| compound | space group | functional | result |
|---|---|---|---|
| Ti₄IrZn₃ | P4/mmm, no. 123 | r2SCAN | sizes of spin moments (with spin-orbit coupling, Ti) 0.24 μB |
| double perovskite Ca₂CrSbO₆ | - | r2SCAN+U | sizes of spin moments (with spin-orbit coupling, Cr) 2.44 μB; net spin moment (with spin-orbit coupling) 3.00 μB per formula unit |
| VW3P8 | Cm | r2SCAN | sizes of spin moments (with spin-orbit coupling, V) 0.43 μB; net spin moment (with spin-orbit coupling) 0.58 μB per formula unit |
| AmP₂O₇ | Pca2₁, no. 29 | r2SCAN | sizes of spin moments (with spin-orbit coupling, Am) 4.40 μB; net spin moment (with spin-orbit coupling) 4.83 μB per formula unit |
| BaCuPuTe₄ | P2₁/m, no. 11 | r2SCAN+rVV10 | sizes of spin moments (with spin-orbit coupling, Pu) 4.66 μB |
| Fe₄Ni₃Pt₄ | Immm, no. 71 | r2SCAN | sizes of spin moments (with spin-orbit coupling, Ni) 0.79 μB; sizes of spin moments (with spin-orbit coupling, Pt) 0.38 μB; net spin moment (with spin-orbit coupling) 16.07 μB per formula unit |
| CsPdPaTe3 | P21/m | r2SCAN+rVV10 | sizes of spin moments (with spin-orbit coupling, Pa) 0.14 μB; net spin moment (with spin-orbit coupling) 0.10 μB per formula unit |
| BaCuNpSe₄ | P2₁/m, no. 11 | r2SCAN+rVV10 | sizes of spin moments (with spin-orbit coupling, Np) 3.11 μB |